Q: What does r²SCAN+rVV10 give for the reaction Zr-O + NH3 → Zr-NH2 + H-O of one molecule with one Zr-O bond in vitreous Zr2Al2O7 (molecule placed beside a representative 2.17 Å Zr–O bond prior to reaction, attacked Zr with 8 O neighbours, leaving O with 1 Al and 2 Zr at 97°, 112° to the bond) (remark: a learned potential made the glass; other bonds change too)?
A: The distance of the departing oxygen atom from the attacked zirconium atom is 2.14 Å, the interatomic distance from the attacked Zr center to the N of the reacting molecule is 4.52 Å, the N–H distance (N from the molecule, H the transferred atom) is 1.03 Å and the distance between the leaving-group oxygen and the transferring hydrogen is 1.84 Å.

Q: What does r2SCAN give for an O atom (bonded to 1 In and 2 Ga; 3.73 Å from the defect) at interstitial H (charge +1; as a hydroxyl; nearest metals Ga at 2.5 Å, In at 2.7 Å, Zn at 2.7 Å, Zn at 2.7 Å and Zn at 2.9 Å) in amorphous In-Ga-Zn oxide (In:Ga:Zn = 1:1:2) (remark: such values missed their lab check; a learned potential made the glass)?
A: The nuclear quadrupole coupling constant C_Q of ¹⁷O is 4.79 MHz and the η (EFG) is 0.83.

Task: estimate the ωB97M-V/SMD//B3LYP-D4 result for aqueous Si-N bond scission in Si(NHSiH3)(NH2)2-NH2 (a cluster representing silicon nitride) by H3PO4 in the presence of H3O⁺ (extra explicit H2O: 3, etchant: 1 mol/L, preassociated, mechanism: associative, path: alternative to lowest found) (remark: this method missed its lab check; ωB97M-V's Si-N barriers are far below those from measured etch rates).
Answer: overall free-energy barrier ΔG‡ (25 °C, largest climb from the reactants or any earlier minimum) 39.4 kJ mol⁻¹

Q: What does r²SCAN+rVV10 give for Re_3 cluster on low-cristobalite SiO2(101) with 4.9 single silanol groups per square nanometre (remark: this method missed its lab check; reactions weren't searched for, so a lower one may exist)?
A: The energy of the configuration with broken surface bonds relative to the lowest-energy intact one is -2.21 eV.

Task: estimate the rev-vdW-DF2 result for the CH3CH* → CH3C* + H* step on a θ-CuAl2(101) slab with mixed Al/Cu termination.
Answer: breaking C-H bond distance at the TS 1.74 Å, ν‡ (magnitude of the imaginary frequency, fixed slab) 959 1/cm, net Bader charge on the adsorbate in the activated complex -1.52 e and ZPE correction to the forward barrier -0.12 eV

Task: estimate the HSE06 ΔSCF result for a Zn atom (bonded to 3 O at 1.85 to 1.96 Å; 3.0 Å from the defect's centre; 1.2 Å into the amorphous InGaZn4O7 from the interface) at an O vacancy with added 2 H (charge +4; 1.0 Å into the amorphous InGaZn4O7 from the interface) in a stack of amorphous HfO2 on amorphous InGaZn4O7 (remark: atoms' shifts narrowly missed their lab check; one small model of the interface; includes a wider rearrangement of the stack; the passivant doesn't stay bonded at the defect).
Answer: Zn 2p core-electron binding energy shift (ΔCEBE), zeroed at the interior average of the amorphous InGaZn4O7 film without the defect 1.51 eV

Task: estimate the HSE06 result for F on the O site next to F on the O site (FO–FO) in hafnon (HfSiO4) (charge +1, spin 1/2, about C2 symmetry, nucleus: O with 1 Si at 1.63 Å and 2 Hf at 2.19 to 2.24 Å, 1.63 Å from the atom with the most spin, mean of 2 alike) (remark: this charge is never the stable one; the sign means little, as η is near 1).
Answer: ¹⁷O NQCC -3.36 MHz and quadrupole asymmetry parameter 0.98

Task: estimate the PBEsol ΔSCF on HSE06 geometries result for a C atom (bonded to 1 C at 1.66 Å and 3 Si at 1.91 to 1.94 Å; bonded to the added C; 6.4 Å into the 4H-SiC from the interface at the Si face (0001) of 4H-SiC) at C on Si's site (charge 0; 5.8 Å into the 4H-SiC from the interface at the Si face (0001) of 4H-SiC) in a stack of 4H-SiC/SiO2 heterostructure formed on the polar faces (remark: atoms' shifts narrowly missed their lab check; one small model of the interface).
Answer: C 1s binding energy minus its average over interior sites of the 4H-SiC without the defect 0.59 eV, carbon 1s chemical shift excluding final-state screening, referred to the average photoemission line inside the defect-free SiC (4H polytype) 0.70 eV and final-state shift ΔE_final(C 1s) vs. the mean line inside defect-free 4H-SiC -0.11 eV